{"formula": "CaPd7", "sg": "Fm-3m, cubic", "case": "Co_Pd (next to 12 Pd), substituted fraction x = 1/28", "xc": "HSE06 hybrid DFT", "remark": "doubtful", "spin polarisation in the vicinity of the Fermi level [%]": -46.41, "net spin magnetic moment per cell [μ_B]": 8.823}
{"formula": "Fe3Ir", "sg": "R-3m, rhombohedral", "xc": "GGA-PBEsol", "unit-cell edge length a [angstrom]": 8.150, "c-axis lattice parameter [angstrom]": 2.566}